PBE+rVV10L run on KMgScN2 in P-4m2 finished: C13 = 9.98 GPa, C33 = 67.91 GPa, C44 = 3.75 GPa, νH = 0.302
MACE-MPA-0 (machine-learned potential) run on Y2HfSiO7 in Cm finished: polycrystalline shear modulus in the Voigt-Reuss-Hill approximation = 36.29 GPa, polycrystalline Young's modulus (Hill) = 97.71 GPa, νH = 0.346, speed of sound (longitudinal, polycrystalline) = 5.542 km/s, polycrystalline transverse sound velocity = 2.688 km/s, Debye temperature from elastic constants = 365.3 K
PBEsol run on Hf3TiN4 in R-3m, +2.4% biaxial strain in the (10-10) plane finished: density of electronic states g(E) within roughly 0.2 eV on either side of the Fermi level = 0.327 states/eV per atom, strain energy Es = 20.84 meV/atom, mean biaxial stress (tension positive) = 12.20 GPa
PBEsol run on PbSc2ZrO6 in R32, at 4 GPa finished: relative change in volume ΔV/V0 = -2.692 %
PBEsol run on K2TaNbO6 in P4/mmm, -0.5% biaxial strain in the (110) plane finished: strain energy Es = 0.902 meV/atom, mean biaxial stress (tension positive) = -2.005 GPa
SevenNet-l3i5 (machine-learned potential) run on CoNi2Cu in P2/m finished: volume per atom = 11.1 Å3/atom
PBEsol run on ordered CdSe0.25S0.75 in P-43m (remark: without LO-TO splitting) finished: highest phonon wavenumber at q = 0 (without LO–TO splitting) = 277 cm-1
r2SCAN run on NiMnV2O7 in C2 finished: maximum site-projected spin moment = 4.261 μB